Calculated properties

orthorhombic Fr2TlF3 (No. 63) was studied in r2SCAN, where its c-axis hole mass mh,c equals 0.56 m_e, its hole effective mass along b equals 0.66 m_e and its hole effective mass along a equals 4.4 m_e. Within r²SCAN+U, monoclinic VP4O12 (No. 15) is found to have a c-axis hole mass mh,c of 7.3 m_e. Within r2SCAN, orthorhombic KNaAl2O(AsO4)2 (No. 62) is found to have a hole effective mass along b of 1.8 m_e, a c-axis hole mass mh,c of 5.7 m_e and a hole effective mass along a of 25 m_e. Within r2SCAN, rhombohedral CaSi(BO3)2 (No. 148) is found to have an effective mass of holes in the a–b plane of 3.2 m_e and a c-axis hole mass mh,c of 9.2 m_e. tetragonal FrNa2F3 (No. 139) was studied in r2SCAN, where its effective mass of holes in the a–b plane equals 1.4 m_e. Within r²SCAN+rVV10, tetragonal Ra2HfS4 (No. 139) is found to have an effective mass of holes in the a–b plane of 2.6 m_e and a c-axis hole mass mh,c of 0.69 m_e. monoclinic Ba3La2UAs6 (No. 12) was studied in r²SCAN+rVV10, where its valence-band hole effective mass at an angle of 3° to a equals 1.1 m_e, its mh at 3° to the (001) plane normal equals 1.4 m_e and its hole effective mass along b equals 1.7 m_e. Within r2SCAN, orthorhombic K2ZnSi (No. 63) is found to have a c-axis hole mass mh,c of 0.80 m_e, a hole effective mass along a of 0.97 m_e and a hole effective mass along b of 2.5 m_e. Within r²SCAN+rVV10, orthorhombic InAlS3 (No. 36) is found to have a hole effective mass along b of 0.85 m_e, a hole effective mass along a of 1.3 m_e and a c-axis hole mass mh,c of 3.4 m_e. rhombohedral Pb3EuI8 (No. 166) was studied in r²SCAN+rVV10, where its effective mass of holes in the a–b plane equals 11 m_e. C12H8MnN6O5 (P-1) was studied in r²SCAN+rVV10, where its hole effective mass along a equals 35 m_e. rhombohedral Ca4CdF10 (No. 166) was studied in r2SCAN, where its effective mass of holes in the a–b plane equals 5.9 m_e.